Computed values

## (010) Au1 Pd6 Sb2 surface in C2/m, monoclinic, film 6.2 angstroms in thickness
HSE06 results
workfunction: 4.73 eV

## Ge2 Hf1 Ni2 in P4/nmm, tetragonal
PBEsol results
C33: 221.9 GPa
C44: 50.71 GPa
Poisson's ratio νH in the Hill approximation: 0.348
longitudinal sound velocity vl (polycrystalline): 4.774 km s⁻¹
transverse acoustic velocity vT in polycrystalline form: 2.305 km s⁻¹
θD^el: 318.0 K

## Al1 N7 Sc5 Y1 in Cm, monoclinic
GW (G0W0 from r2SCAN) results
calculated widest band gap in the vicinity of the Fermi level: 1.074 eV
calculated HOMO-LUMO gap: 1.074 eV

## O8 Pb1 Zr3 in I-42m, tetragonal, V_Zr (q = 0) center (4-fold site), 24 atoms per supercell, pure elements as reference
LDA results
remark: doubtful: it includes the strain energy of another functional's geometry
ΔEf: 17.45 eV

## Mo13 Nb2 Ta1 in P4/mmm, tetragonal
HISS results
calculated electronic band gap: 0.00 eV

## Al1 Ga2 Ru3 in Cmmm, orthorhombic
TM results
remark: doubtful: it includes the strain energy of another functional's geometry
ΔEf: -0.48 eV/atom

## In1 Sb2 Se1, atomically thin sheet
BLYP results
remark: doubtful
workfunction: 5.06 eV

## GaAl5N5P in Cm, neutral N vacancy (site 4 of 5), 36-atom cell
r2SCAN results
net spin magnetic moment per cell: 0.999 μB
highest spin magnetic moment among all atomic sites: 0.059 μB

## (100) Ca1 Mn1 Ru1 Si2 surface in I-4m2, tetragonal, film 7.9 angstroms in thickness
PET-OMat-S (machine-learned potential) results
surface energy σ: 1.70 J/m2

## Al1 Zn3 in P4/mmm, tetragonal, Zn_Al (q = 0) center, 32-atom simulation cell
PBEsol results
DOS near EF (about ±0.4 eV): 0.294 states/eV per atom

## Ga2SiSe in I-42d
PBEsol results
ΔEf: -0.22 eV/atom

## In1 Nb2 Ti2, (010)-cut slab, slab thickness of about 11 Å, indexed in the ordered cell, In atoms nearest the surface replaced with Al
PBEsol results
net magnetization: 0.02 μB/atom

## Cu7 Fe1 In2 Mg2 in Pm, monoclinic, far configuration
HSE06 results
remark: doubtful: it includes the strain energy of another functional's geometry
pair interaction energy (negative = attractive): -0.006 eV

## (10-11) Al4 Cu1 Ni2 surface in R-3m, rhombohedral, film 10.4 angstroms in thickness
LDA results
DOS near EF (about ±0.2 eV): 0.465 states/eV per atom

## Ca1 In2 Pd4, (100)-cut slab, slab thickness of about 8 Å, indexed in the ordered cell, In atoms nearest the surface replaced with Tl
HSE06 results
remark: doubtful
DOS near EF (about ±0.2 eV): 0.339 states/eV per atom

## Pd2 Ti1 in I4/mmm, tetragonal, Cd_Pd center, 1/18 substitution
r2SCAN results
energy of substitution: 0.33 eV

## CsTlIn2I4 in P2/m, neutral Cs vacancy, 32-atom cell
PBEsol results
average outward breathing displacement of the defect's nearest neighbours: -0.092 angstrom
largest displacement magnitude among host-lattice atoms: 0.317 angstrom

## Mg5In2Sn2, (001) film, about 12 Å thick (on the ordered crystal's own axes), with Ga for the outermost In
HISS results
remark: doubtful
DOS near EF (about ±0.2 eV): 0.305 states/eV per atom

## Al6 As5 Se1 in C2/m, monoclinic
SOGGA results
volume: 18.0 Å³ per atom

## C1 Cr3 N1 in Cmcm, orthorhombic, P_N center, 1/6 substitution
PBEsol results
energy of substitution: 3.00 eV

## Co3 Fe1 Ga4 in P4/mmm, tetragonal, Al_Ga center (next to 4 Co and 4 Fe), dopant: Al, 25%
AM05 results
DOS near EF (about ±0.4 eV): 0.673 states/eV per atom
spin polarisation of the electronic states near the Fermi level: -13.01 %
net spin magnetic moment per cell: 0.265 μB
highest spin magnetic moment among all atomic sites: 0.316 μB

## Mg9LaSc2 in C2/m
r2SCAN results
DOS near EF (about ±0.4 eV): 0.831 states/eV per atom

## (001) Bi2 In3 La1 surface in C2/c, monoclinic, film 4.6 angstroms in thickness
r2SCAN+SOC results
remark: doubtful
DOS near EF (about ±0.2 eV): 0.274 states/eV per atom

## (10-10) Co1 Ru3 surface in P6_3/mmc, hexagonal, film 13.7 angstroms in thickness
PBEsol results
workfunction: 4.97 eV